Q: What does rev-vdW-DF2 give for the dissociation of adsorbed Si$_{3}$H$_{8}$ into adsorbed SiH$_{3}$SiH$_{2}$SiH$_{2}$ and H on the Si-terminated C54-TiSi$_{2}$(111) surface precovered with 3.7 N(CH$_{3}$)$_{2}$/nm² (1.36 nm² of surface per periodic cell) (remark: this method missed its lab check on clean surfaces' barriers; the surface itself rearranges; the layer rearranges into a higher form than its reference, and a lower one may exist; any barrier to entering the layer is left out)?
A: The transition-state energy relative to the gas-phase reactant is 0.46 eV.

Task: estimate the rev-vdW-DF2 result for the reaction CH3OH* → CH3* + OH* on Mo(110) precovered with 1.1 PhMe per nm² (1.75 nm² cell) (remark: this method missed its lab check on clean surfaces' barriers; any barrier to entering the layer is left out).
Answer: transition-state energy relative to the gas-phase reactant 0.18 eV

Task: estimate the r2SCAN+rVV10//rev-vdW-DF2 result for RhCl(CO)$_{2}$(ads) → Rh(CO)$_{2}$(ads) + Cl(ads) on Rh(111) at a Zn precoverage of 15.9 nm⁻² (1.01 nm² of surface per periodic cell) (remark: the same calculation in rev-vdW-DF2 missed its lab check on clean surfaces' barriers; the slab's lower magnetic state isn't used).
Answer: transition-state energy relative to the gas-phase reactant -2.52 eV and TS energy shift, covered minus clean surface, gas-referenced 1.36 eV

Q: What does RPBE//rev-vdW-DF2 give for the reaction Ni(dmap)2* → Ni(CH3N(CH3)CHCH(CH3)O)(dmap)* + H* on Ni/Si-terminated NiSi(111) precovered with 3.9 I per nm² (1.54 nm² cell, dmap: 1-dimethylamino-2-propoxide) (remark: the barrier may be far too high, as the path may not begin at the reactant's lowest pose; the layer rearranges into a higher form than its reference, and a lower one may exist; any barrier to entering the layer is left out)?
A: The transition-state energy relative to the gas-phase reactant is 1.84 eV.

Q: What does optB88-vdW//rev-vdW-DF2 give for the reaction H2O* → OH* + H* on Ir(111) precovered with 2.9 PF3 per nm² (1.03 nm² cell) (remark: the same calculation in rev-vdW-DF2 missed its lab check on clean surfaces' barriers; any barrier to entering the layer is left out)?
A: The transition-state energy relative to the gas-phase reactant is 0.27 eV.

Q: What does optB88-vdW//rev-vdW-DF2 give for HCl(ads) → Cl(ads) + H(ads) on NbSi$_{2}$(10$\bar{1}$2) (Si termination) with 5.2 Cl nm⁻² preadsorbed (1.53 nm² of surface per periodic cell) (remark: the same calculation in rev-vdW-DF2 missed its lab check on clean surfaces' barriers; any barrier to entering the layer is left out)?
A: The transition-state energy relative to the gas-phase reactant is -0.05 eV.

Task: estimate the r2SCAN+rVV10//rev-vdW-DF2 result for the reaction Si3H8* → SiH3SiH2* + SiH3* on Si-terminated PtSi(011) (axes b < a < c) precovered with 4.4 PF3 per nm² (1.58 nm² of surface per periodic cell) (remark: the same calculation in rev-vdW-DF2 missed its lab check on clean surfaces' barriers; the layer has a lower arrangement that the search missed; the layer rearranges into a lower form than its reference; the search may have missed a lower arrangement of the layer; only an estimate, as no saddle converged).
Answer: transition-state energy relative to the gas-phase reactant -0.84 eV and TS energy shift, covered minus clean surface, gas-referenced -0.86 eV

Task: estimate the rev-vdW-DF2 result for the decomposition of SiH$_{4}$* to SiH$_{3}$* + H* over silicon-terminated tetragonal WSi$_{2}$(112) with preadsorbed fluorine (16.9 atoms/nm²) (1.24 nm² of surface per periodic cell) (remark: this method missed its lab check on clean surfaces' barriers; the layer has a lower arrangement that the search missed; the surface itself rearranges; the layer rearranges into a higher form than its reference, and a lower one may exist; may include a further rebuilding of the surface).
Answer: transition-state energy relative to the gas-phase reactant 1.55 eV and TS energy shift, covered minus clean surface, gas-referenced 1.32 eV

Task: estimate the r2SCAN+rVV10//rev-vdW-DF2 result for Ru(dmpd)2* → Ru(CH$_{3}$C(CH$_{2}$)CHC(CH$_{2}$)CH$_{2}$)(dmpd)* + H* on Ru(10$\bar{1}$5) with 5.9 CO nm⁻² preadsorbed (1.69 nm² cell, dmpd: 2,4-dimethylpentadienyl) (remark: the same calculation in rev-vdW-DF2 missed its lab check on clean surfaces' barriers; any barrier to entering the layer is left out).
Answer: transition-state energy relative to the gas-phase reactant -3.82 eV

Q: What does optB88-vdW//rev-vdW-DF2 give for the reaction RhCl(CO)2* → RhCl(CO)* + CO* on Si-terminated MnP-type RhSi(011) (axes b < a < c) precovered with 20.2 Rh per nm² (1.58 nm² of surface per periodic cell) (remark: the same calculation in rev-vdW-DF2 missed its lab check on clean surfaces' barriers; the surface itself rearranges)?
A: The transition-state energy relative to the gas-phase reactant is -4.71 eV.

Q: What does optB88-vdW//rev-vdW-DF2 give for the reaction SiH3N(CH3)2* → N(CH3)2* + SiH3* on Si-terminated CoSi2(111) precovered with 3.6 CO per nm² (1.12 nm² cell) (remark: the same calculation in rev-vdW-DF2 missed its lab check on clean surfaces' barriers; a lower path may have been missed; any barrier to entering the layer is left out)?
A: The transition-state energy relative to the gas-phase reactant is -0.33 eV.

Task: estimate the optB88-vdW//rev-vdW-DF2 result for the decomposition of SiCl$_{4}$* to SiCl$_{3}$* + Cl* over silicon-terminated tetragonal MoSi$_{2}$(112) with preadsorbed bromine (6.5 atoms/nm²) (1.24 nm² of surface per periodic cell) (remark: the same calculation in rev-vdW-DF2 missed its lab check on clean surfaces' barriers; the layer has a lower arrangement that the search missed; the surface itself rearranges; the layer rearranges into a higher form than its reference, and a lower one may exist).
Answer: transition-state energy relative to the gas-phase reactant 1.28 eV

Q: What does optB88-vdW//rev-vdW-DF2 give for the reaction Cu(hfac)(cod)* → Cu(cod)* + hfac* on Al-terminated θ-CuAl2(001) precovered with 1.6 hfac per nm² (1.83 nm² cell, cod: 1,5-cyclooctadiene, hfac: hexafluoroacetylacetonate) (remark: the same calculation in rev-vdW-DF2 missed its lab check on clean surfaces' barriers; the barrier may be far too high, as the path may not begin at the reactant's lowest pose; the surface itself rearranges; the layer rearranges into a higher form than its reference, and a lower one may exist)?
A: The transition-state energy relative to the gas-phase reactant is -2.00 eV.

Task: estimate the rev-vdW-DF2 result for the elementary step Al(CH$_{3}$)$_{2}$Cl* → Al(CH$_{3}$)Cl* + CH$_{3}$* on NiAl(110) (Al/Ni termination) precovered with 7.5 Cl per nm² (0.94 nm² of surface per periodic cell) (remark: this method missed its lab check on clean surfaces' barriers; only an estimate, as no saddle converged).
Answer: transition-state energy relative to the gas-phase reactant 0.46 eV and TS energy shift, covered minus clean surface, gas-referenced 1.35 eV

Task: estimate the RPBE//rev-vdW-DF2 result for the decomposition of SiH$_{4}$* to SiH$_{3}$* + H* over silicon-terminated Mo$_{3}$Si(110) with preadsorbed oxygen (17.7 atoms/nm²) (1.35 nm² of surface per periodic cell) (remark: the layer has a lower arrangement that the search missed; the surface itself rearranges; the layer rearranges into a lower form than its reference; may include a further rebuilding of the surface; a reactant or product has no intact minimum).
Answer: transition-state energy relative to the gas-phase reactant 2.23 eV and TS energy shift, covered minus clean surface, gas-referenced 2.86 eV

Q: What does RPBE//rev-vdW-DF2 give for the reaction Al(C2H5)2(EtCp)* → Al(C2H5)(EtCp)* + C2H5* on Al/Ru-terminated RuAl(110) (remark: the top lies below the separated reactants or products)?
A: The transition-state energy relative to the gas-phase reactant is -0.78 eV.

Q: What does optB88-vdW//rev-vdW-DF2 give for the reaction IrCl(CO)3* → Ir(CO)3* + Cl* on Si-terminated IrSi(011) (axes b < a < c) precovered with 7.6 CH3 per nm² (1.57 nm² of surface per periodic cell) (remark: the same calculation in rev-vdW-DF2 missed its lab check on clean surfaces' barriers; the saddle has no imaginary mode on a rigid slab; the surface itself rearranges; the layer rearranges into a higher form than its reference, and a lower one may exist)?
A: The transition-state energy relative to the gas-phase reactant is 0.73 eV.

Task: estimate the optB88-vdW//rev-vdW-DF2 result for the reaction AlH(CH3)2* → Al(CH3)2* + H* on Al-terminated Al3Ta(110) precovered with 8.6 Cl per nm² (1.4 nm² cell) (remark: the same calculation in rev-vdW-DF2 missed its lab check on clean surfaces' barriers; the layer has a lower arrangement that the search missed; the surface itself rearranges; counts from the reactant's rearranged layer; may include a further rebuilding of the surface; the barrier may be too low, as DFT didn't follow the whole path).
Answer: transition-state energy relative to the gas-phase reactant -0.99 eV

Task: estimate the RPBE//rev-vdW-DF2 result for SiCl$_{2}$F$_{2}$* → SiClF$_{2}$* + Cl* on Si-terminated HfSi(210) (b < c < a) (remark: DFT didn't follow the whole path).
Answer: transition-state energy relative to the gas-phase reactant 0.60 eV

Task: estimate the r2SCAN+rVV10//rev-vdW-DF2 result for the elementary step Ti(CH$_{3}$)Cl$_{3}$* → TiCl$_{3}$* + CH$_{3}$* over the Al termination of Al$_{3}$Ti(110) in the presence of preadsorbed titanium (17.9 atoms/nm²) (1.4 nm² of surface per periodic cell) (remark: the same calculation in rev-vdW-DF2 missed its lab check on clean surfaces' barriers; the saddle has no imaginary mode on a rigid slab; the surface itself rearranges; may include the slab's own magnetism).
Answer: transition-state energy relative to the gas-phase reactant -6.49 eV